Simulation summary

Compound	Symmetry	Case	Theory	Remark	Result
stannite Cu2HgGeS4	I-42m	substitutional vanadium on the mercury site, 1 in every 5 substituted	r²SCAN	-	lattice constant a 5.494 Å; lattice constant c 10.45 Å; mean distance from the doped site to its 4 nearest neighbours 2.395 Å; change in volume per atom -0.931 %
Cd4Zn2S5Te	Cm	neutral Cd vacancy (site 1 of 4), 24-atom cell	r²SCAN	doubtful: the moment doesn't fit the electron count, so bands are partly filled on this k-mesh	net spin moment of the cell 1 μB; largest spin moment on one atom 0.217 μB
CaY2Au2CuIn3(110) surface	Amm2	thickness t = 7.1 Å	HSE	-	computed band gap 0.0 eV
Zr4CN3	P-1	point defect Cl(C), 1 in every 4 substituted	r2SCAN+rVV10	doubtful: it includes the strain energy of another functional's geometry	substitution energy 1.9 eV
Ba3Sr3Mg3Zn2HgN3	Pmmm	-	GGA-PBEsol	-	density 4.952 g/cm³; mean distance to the nearest neighbour 2.612 Å; lattice constant a 4.135 Å; lattice constant b 5.462 Å; lattice constant c 16.65 Å; mean distance from Zn to its 8 nearest neighbours 3.457 Å
MnGaSi(101) surface	I4/mmm	thickness t = 8.7 Å	r²SCAN	doubtful	surface energy 1.4 J/m²
cubic K3Bi	Fm-3m	point defect Cu(i)⁰, 32-atom simulation cell	AM05	doubtful	net spin moment of the cell 0.001 μB; largest spin moment on one atom 0.000 μB
ScFeC2(100) surface	P4/nmm	thickness t = 9.9 Å	DFT-LDA	doubtful	work function 4.1 eV
PdCo3SiGe3	Cm	-	HSE	-	computed band gap 0.0 eV
Zr2TiNbN4	P4mm	-	MACE-MPA-0 (machine-learned potential)	-	elastic constant C44 73.90 GPa; Poisson's ratio (Hill average) 0.320; longitudinal speed of sound in a polycrystal 7.687 km/s; transverse speed of sound in a polycrystal 3.955 km/s; elastic Debye temperature 586.0 K
YTaO4(100) surface	Pmn21	thickness t = 5.3 Å	r2SCAN+rVV10	-	electron affinity 2.6 eV
Ru2Al3	I4/mmm	point defect Pt(Al) (next to 6 Al and 8 Ru), 16.7% Pt doping	HSE	-	density of states within about 0.4 eV of the Fermi level 0.282 states/eV per atom
Hf5SnSb2(101) surface	I4/mcm	thickness t = 10.0 Å	HSE	-	density of states within about 0.2 eV of the Fermi level 0.536 states/eV per atom
Cd4Zn3S4Se3	R3m	neutral Cd vacancy (site 1 of 4), 42-atom cell, from the pure elements	DFT-LDA	doubtful: it includes the strain energy of another functional's geometry	defect formation energy 3.9 eV
Fr5Br4I	Immm	(100) surface, 10.5 Å film	r²SCAN	-	electron affinity 1.4 eV
ZnGa4Al5	P2/m	-	GGA-PBEsol	-	density of states within about 0.2 eV of the Fermi level 0.407 states/eV per atom
Pu2SeS	P4/mmm	-	r²SCAN	-	net moment 2.9 μB per atom
TiPd4(110) surface	I4/m	thickness t = 4.4 Å	vdW-DF-cx	-	density of states within about 0.2 eV of the Fermi level 1.056 states/eV per atom
Zr2SnSiTe2	P-4m2	-	r²SCAN	-	lattice constant a 3.938 Å; lattice constant c 8.836 Å
CaLa2RuO6	P21/c	-	r2SCANh	doubtful	computed widest gap near the Fermi level 1.545 eV
HfZr2Se3Te2S	Cm	-	rev-vdW-DF2	-	volume 27 Å³ per atom
LiScI4	C2/m	ultrathin sheet, 4L	HSE06+D3	doubtful	mean electron mass 0.73 electron masses
ordered GaP0.25As0.75	P3m1	point defect P(Ga)⁰ (site 7 of 8), 48-atom simulation cell, with respect to the elemental phases	PET-OMat-S (machine-learned potential)	-	defect formation energy 2.3 eV
Ba2Cu3O5	Immm	-	r²SCAN	-	energy of formation -1.6 eV per atom
Zr2FeNi9	P4/mmm	point defect Va(Fe)⁰, 48-atom simulation cell	GGA-PBEsol	-	density of states within about 0.4 eV of the Fermi level 0.647 states/eV per atom; spin polarisation near the Fermi level -22.42 %; net spin moment of the cell 15.72 μB; largest spin moment on one atom 2.995 μB
ZrSnO4(010) surface	C2/c	thickness t = 10.6 Å	HSE	-	mean distance to the nearest neighbour 1.996 Å; distance between the film's outermost nuclei 10.03 Å; shortest distance between two atoms 1.946 Å
FeSeO4	Pmn21	-	r2SCAN+rVV10	not the ground state	largest spin moment on one atom 3.567 μB
Ra2YMoO6	Fm-3m	point defect Va(O)⁰, 30-atom simulation cell	r²SCAN	-	density of states within about 0.4 eV of the Fermi level 0.524 states/eV per atom
CaLaRh4In2(11-20) surface	P-6m2	thickness t = 9.1 Å	optB88-vdW	-	density of states within about 0.2 eV of the Fermi level 0.908 states/eV per atom
InGaNSb	Pmn21	-	DFT-LDA	-	density of states within about 0.2 eV of the Fermi level 0.174 states/eV per atom
Ni2AgIn	P-6m2	-	r²SCAN	-	density of states within about 0.4 eV of the Fermi level 0.909 states/eV per atom
LaRuPdSi2(100) surface	I-4m2	thickness t = 12.3 Å	vdW-DF2	-	density of states within about 0.2 eV of the Fermi level 0.496 states/eV per atom